rhombohedral BaTiO3, Pd at the Ti position, dopant-favourable growth limit, (Δμ_Pd, Δμ_Ti) = (-0.08, -8.65) eV with respect to the elements / r2SCAN with HSE06 band edges (remark: not checked against measurements) / E_form at the VBM (q = +1) -0.15 eV / E_form at the VBM (q = 0) 0.54 eV / E_form at the VBM (q = -1) 2.63 eV / E_form at the VBM (q = -2) 4.72 eV / E_form (EF at midgap) 0.54 eV